DFT results

Within PBEsol, intermetallic NbRh2Zn [I4/mmm, tetragonal] is found to have a lowest optical phonon at the zone centre (negative if imaginary) of 153.3 cm⁻¹, a resistivity from phonons at 300 K (in the basal plane) of 27.57 μΩ cm, a resistivity from phonons at 300 K (along c) of 6.363 μΩ cm, an electron-phonon coupling constant λ of 0.256 and an electrons' mean free path at 300 K of 10.73 nm.